First-principles data

We ran PBEsol on Zn$_{4}$Li$_{5}$ (P$\bar{3}$m1) and found that its formation energy is -0.2 eV/atom.

When InAl$_{2}$Rh$_{3}$ (P4/mmm) is calculated with PET-OMat-S (machine-learned potential), the formation energy is -0.8 eV/atom.

We ran PBEsol on RhIrW$_{2}$ (I4/mmm) and found that its formation energy is -0.3 eV/atom.

When SnInAlSrO$_{6}$ (R3) is calculated with RPA@r²SCAN, the formation energy is -2.5 eV/atom.

We ran PBEsol on β-diantimony tetroxide (C2/c) and found that its formation energy is -1.4 eV/atom. When Sb2O4 (orthorhombic, Pna21) is measured, the formation enthalpy is -214 kcal/mol (298 K).

We ran HSE06 on PdMoHf$_{2}$ (P4/mmm) and found that its formation energy is -0.5 eV/atom.

We ran PBEsol on rubidium tetrachlorocadmate (I4/mmm) and found that its formation energy is -1.7 eV/atom.

When MgZn6Se6Te (R3m) is calculated with PBEsol, the formation energy is -0.7 eV/atom.